Crystal & Symmetry & Functional & Work function Φ [eV] \\
\hline
Co$_{2}$Ni (0 5 1) & No. 71 & DFT (r2SCAN) & 4.74 \\